Calculated properties

According to DFT-r2SCAN, Cu1 Hf1 Ir2 (No. 123) has an unscreened free-electron (Drude) plasma energy of 4.54 eV, a smallest principal Drude plasma energy ħω_p of 3.34 eV, a lowest plasmon frequency of 9.91 eV, a percentage of solar radiation absorbed by an opaque slab of 42 %, a luminous transmittance T_lum for a 10 nm thin film of 15 % and a width of the photon-energy range with hyperbolic dispersion of 0.00 eV.

According to DFT-r2SCAN, Au5 Bi1 Si2 Sr1 (No. 123) has an unscreened free-electron (Drude) plasma energy of 4.80 eV, a smallest principal Drude plasma energy ħω_p of 4.01 eV, a lowest plasmon frequency of 10.99 eV, a percentage of solar radiation absorbed by an opaque slab of 40 %, a luminous transmittance T_lum for a 10 nm thin film of 17 % and a width of the photon-energy range with hyperbolic dispersion of 0.00 eV.

According to DFT-r2SCAN, Au1 In4 Pt1 (No. 123) has an unscreened free-electron (Drude) plasma energy of 7.53 eV, a smallest principal Drude plasma energy ħω_p of 7.36 eV, a lowest plasmon frequency of 11.02 eV, a negative of the ratio of the real to the imaginary part of the permittivity at 633 nm of 0.75, a percentage of solar radiation absorbed by an opaque slab of 26 % and a luminous transmittance T_lum for a 10 nm thin film of 32 %.

According to DFT-r2SCAN, Al1 Mo14 W1 (No. 123) has an unscreened free-electron (Drude) plasma energy of 4.54 eV, a lowest plasmon frequency of 15.70 eV, a negative of the ratio of the real to the imaginary part of the permittivity at 633 nm of 0.14, a percentage of solar radiation absorbed by an opaque slab of 34 %, a luminous transmittance T_lum for a 10 nm thin film of 16 % and a width of the photon-energy range with hyperbolic dispersion of 0.00 eV.

At the DFT-r2SCAN level, Fe2 Ge1 (No. 139) shows an unscreened free-electron (Drude) plasma energy of 6.42 eV, a smallest principal Drude plasma energy ħω_p of 6.31 eV, a lowest plasmon frequency of 19.44 eV, a negative of the ratio of the real to the imaginary part of the permittivity at 633 nm of 0.21, a percentage of solar radiation absorbed by an opaque slab of 37 % and a luminous transmittance T_lum for a 10 nm thin film of 27 %.

According to DFT-r2SCAN, Ag1 Ga9 Mg2 (No. 123) has an unscreened free-electron (Drude) plasma energy of 8.49 eV, a smallest principal Drude plasma energy ħω_p of 7.76 eV, a lowest plasmon frequency of 13.64 eV, a negative of the ratio of the real to the imaginary part of the permittivity at 633 nm of 2.3, a percentage of solar radiation absorbed by an opaque slab of 12 % and a luminous transmittance T_lum for a 10 nm thin film of 12 %.

At the r²SCAN+rVV10 level, Bi1 La2 S1 (No. 166) shows an unscreened free-electron (Drude) plasma energy of 3.22 eV, a smallest principal Drude plasma energy ħω_p of 3.14 eV, a lowest plasmon frequency of 10.84 eV, a percentage of solar radiation absorbed by an opaque slab of 64 %, a luminous transmittance T_lum for a 10 nm thin film of 46 % and a width of the photon-energy range with hyperbolic dispersion of 0.00 eV.

At the DFT-r2SCAN level, Al1 N1 Ta3 (No. 63) shows an unscreened free-electron (Drude) plasma energy of 4.33 eV, a smallest principal Drude plasma energy ħω_p of 3.38 eV, a lowest plasmon frequency of 21.20 eV, a percentage of solar radiation absorbed by an opaque slab of 43 %, a luminous transmittance T_lum for a 10 nm thin film of 20 % and a width of the photon-energy range with hyperbolic dispersion of 0.00 eV.